Computed values

formula	symmetry	case	theory	result
YAl2InN4	P2/m	-	r²SCAN	hole mass (harmonic mean over directions) 0.601 m_e; highest zone-centre vibration of the computed cell 666.1 cm⁻¹
Mn6Co5Pt(001) surface	Immm, orthorhombic	slab thickness = 12.1 Å	SevenNet-0 (machine-learned potential)	surface energy 1.4 J/m²